First-principles data

Compound; System; Functional; Remark; Switching barrier [meV per 5-atom cell]
an α-In2Se3-type monolayer of In2S3; at -2% biaxial strain, uniform polarization reversal at fixed lattice; DFT-PBEsol; not checked against measurements; 15.94
1L-Ga2Se3 (α-In2Se3 type); uniform polarization reversal at fixed lattice; DFT (r2SCAN); not checked against measurements; 30.64
an α-In2Se3-type monolayer of In2Se3; at -4% biaxial strain, uniform polarization reversal at fixed lattice; HSE06 on r2SCAN+rVV10 geometries; "not checked against measurements; not at this method's own saddle"; 20.54